DFT results

1. intermetallic TiNbRu2 (Fm-3m): SCAN (remark: doubtful: it includes the strain energy of another functional's geometry) formation energy -0.6 eV/atom
2. α-N (Pa-3), at 2 GPa: MACE-MPA-0+D3(BJ) (machine-learned potential) volume 18 Å³/atom
3. tin lead germanide SnPbGe2 (Pmc2_1): MGGAC density of states within about 0.2 eV of the Fermi level 0.019 states/eV per atom
4. chromium diarsenide (CrAs2) (P-6m2): hybrid DFT (HSE06) lowest optical phonon at the zone centre (negative if imaginary) 178.5 cm⁻¹
5. potassium silanide (KSiH3) (P2_1/m): WC formation energy -0.2 eV/atom
6. InGa2PSb2 (P3m1): PBEsol+D3(BJ) density of states within about 0.2 eV of the Fermi level 0.089 states/eV per atom
7. Cs1 H1 Se1 (R3m): hybrid DFT (HSE06) theoretical smallest direct gap 3.758 eV
8. Cd5 Mg1 S1 Se5 (R3): DFT (r2SCAN) formation energy -0.9 eV/atom
9. Ag1 Cu1 Ge1 Se1 Te2 (P2_1): DFT-PBEsol shear modulus (Hill average) 17.97 GPa, Young's modulus (Hill average) 48.64 GPa, highest zone-centre vibration of the computed cell 228.0 cm⁻¹, energy of mixing from Ag2GeSeTe2 and Cu2GeSeTe2 in the Cmc21 structure -1.401 meV/atom, Poisson's ratio (Hill average) 0.353, longitudinal speed of sound in a polycrystal 3.611 km/s
10. Br1 Mg1 S2 Sb1 (C2/m): r²SCAN0 theoretical band gap 3.4 eV
11. lithium silver gallium sulfide LiAgGa2S4 (I-42m): hybrid DFT (HSE06) lattice constant a 5.283 Å, lattice constant c 11.89 Å, density 3.828 g/cm³, mean distance to the nearest neighbour 2.345 Å, shortest distance from Ag to its first shell of neighbours 2.540 Å, longest distance from Ag to its first shell of neighbours 2.540 Å
12. wurtzite cadmium sulphide, strained +2.25% in shear between [0001] and [1-100]: DFT (r2SCAN) lowest optical phonon at the zone centre (negative if imaginary) 41.96 cm⁻¹, mean lattice thermal conductivity at 300 K 13.39 W/(m K), lattice thermal conductivity across the c axis at 300 K 13.23 W/(m K), lattice thermal conductivity along the c axis at 300 K 13.72 W/(m K), mean lattice thermal conductivity at 300 K with a single isotope of each element 14.05 W/(m K) [measured: unstrained CdS (P63mc): thermal conductivity = 0.2 W/(cm K), or 20 W/(m K) (300 K); unstrained CdS (greenockite, P63mc): thermal conductivity = 14 W/(m K) (in the basal plane); unstrained CdS (wurtzite, P63mc): thermal conductivity = 0.2 W/(cm K) (along c)]
13. zirconium germanate (ZrGeO4) (Cmmm): mTASK hole mass (harmonic mean over directions) 1.716 m_e
14. Cl4 Cs2 O2 Ru1 (I4/mmm): TASK hole mass (harmonic mean over directions) 3.993 m_e
15. Al1 In4 N4 P1 (Imm2): DFT (r2SCAN) density 5.875 g/cm³, mean distance to the nearest neighbour 2.102 Å, lattice constant a 3.600 Å, lattice constant b 17.54 Å, lattice constant c 5.134 Å, mean distance from P to its 4 nearest neighbours 2.395 Å
16. strontium magnesium oxide SrMg2O3 (Immm): DFT (r2SCAN) shear modulus (Hill average) 77.43 GPa, Young's modulus (Hill average) 192.6 GPa, Poisson's ratio (Hill average) 0.243, longitudinal speed of sound in a polycrystal 7.390 km/s, transverse speed of sound in a polycrystal 4.303 km/s